Simulation summary

Crystal & System & Method & Remark & Result \\
\hline
planar-constrained hexagonal h-AlN with 41.7% of the cations replaced by Er & stress-free, one quasi-random Al28Er20N48 cell & PBEsol & not checked against measurements & unit-cell edge length a 3.580 Å; lattice parameter c 4.547 Å \\
amorphous HfO2 with 6.7 F per nm² & reaction Hf* + 4 F* + 2 SiCl4(g) → Hf vacancy + HfF2Cl2(g) + 2 SiFCl3(g) at a top Hf atom (originally bonded to 5 F and 1 O), 1.19 nm² cell & ωB97M-V//r2SCAN+rVV10 & r2SCAN+rVV10 missed its lab check on which materials etch; one patch of a glass that a learned potential made; the surface is metastable, as it has a lower form & overall reaction energy, normalized per atom removed 3.81 eV \\